{"formula": "In2Al2P3As", "sg": "R3m", "case": "-2.4% biaxial strain in the (0001) plane", "xc": "SevenNet-0 (machine-learned potential)", "volume [Å³ per atom]": 23.5}
{"formula": "InGaTeSe", "sg": "Ima2", "xc": "r2SCAN meta-GGA", "volume [Å³ per atom]": 28.6}
{"formula": "Al₇N₂P₃As₂", "sg": "Cm", "case": "external pressure of 1.5 GPa", "xc": "DFT (PBEsol)", "volume [Å³ per atom]": 17.2}
{"formula": "AlGa₃N₂P₂", "sg": "P3m1", "case": "+1.6% (0001) biaxial strain", "xc": "PET-OMat-S (machine-learned potential)", "volume [Å³ per atom]": 16.4}